DFT (r2SCAN) predicts that Li2IrO3 (space group P-1) has a hole effective mass mh* at 14° to the [1−10] axis of 1.9 m_e, a hole effective mass at 21° from the c* axis of 4.2 m_e and a hole effective mass mh* at 12° to the [111] axis of 10 m_e. hybrid DFT (HSE06) gives Sr3Ru2O9 (strontium ruthenium oxide) (space group No. 2) a calculated lowest direct bandgap of 1.60 eV. DFT (r2SCAN) predicts that Ca4Ir6O19 (calcium iridium oxide) (space group No. 197) has a DOS at EF with SOC of 0.29 per eV per atom. DFT (r2SCAN) gives Ba2PdScO6 (barium palladium scandium oxide) (space group No. 225) a spin-wave stiffness constant D of 633 meV Å² and an exchange stiffness of 1.9 pJ/m. r2SCAN + SOC predicts that intermetallic Ca5MnPb3 (space group No. 193) has an orbital moment μL of Mn for spins parallel to the c axis of 0.026 μB and a manganese orbital moment m_orb for S ∥ a of 0.037 μB. hybrid DFT (HSE06) predicts that Ni on Si's site in amorphous HfSiO4 (mean over sites) (remark: this method missed its lab check; a learned potential made the glass) has a vertical charge transition level above the VBM, charge -2 to -1 of 1.39 eV, a vertical trap depth below the conduction band edge for q = -2 → -1 of 4.55 eV, a vertical charge transition level above the VBM, charge -3 to -2 of 3.74 eV and a vertical trap depth below the conduction band edge for q = -3 → -2 of 2.20 eV. r2SCAN + SOC predicts that BaAgScSe2S (space group No. 63) has an undoped thermopower at 600 K with ∇T along a of -46 μV/K. DFT (r2SCAN) predicts that intermetallic La3CoGa2 (space group No. 15) has an electron occupation of the 4s subshell per gallium atom of 1.1, an occupied Ga 4s band center relative to the Fermi level of -6.25 eV, an electron occupation of the 4p subshell per gallium atom of 2.2 and an occupied Ga 4p band center relative to the Fermi level of -1.73 eV. DFT (r2SCAN) predicts that a neutral Si-site vacancy in Ru2Si (ruthenium silicide) (space group No. 62) (μ_Si at the Si-rich limit) has a formation energy before relaxation of 4.15 eV. DFT (r2SCAN) predicts that Sc2AuGe2 (scandium gold germanide) (space group No. 127) has a Vzz at the Au nucleus of -3.57 ×10²¹ V/m² and an EFG asymmetry parameter η at the Au site of 0.00. r2SCAN+rVV10 predicts that the 189Os Mössbauer spectrum of OsO4 (space group C2/c) has a signed quadrupole coupling constant (QCC) of Os of 0.41 mm/s, a Vzz at the Os nucleus of 0.57 ×10²¹ V/m² and an EFG asymmetry parameter η at the Os site of 0.04. r2SCAN + SOC predicts that Ca3PbH2 (space group Cmcm) (remark: The undoped crystal's own electrons and holes change the coefficient by 10 μV/K or more up to 10¹⁸ per cm³ at 300 K, up to 10¹⁹ at 600 K and up to 10¹⁹ at 900 K, and the second set's often at heavier doping and lower temperature too. Those values hang on the gap, and on giving electrons and holes the same relaxation time. r2SCAN usually makes a gap too narrow. HSE06 gives these bands a gap of 0.26 eV) has an intrinsic Seebeck coefficient at 600 K of -78 μV/K.